Task: estimate the DFT (r2SCAN) result for Sc8RhGa2 in C2/m.
Answer: mean atoms-in-molecules (AIM) charge on Sc 1.16 e, mean atoms-in-molecules (AIM) charge on Rh -3.74 e and mean atoms-in-molecules (AIM) charge on Ga -2.78 e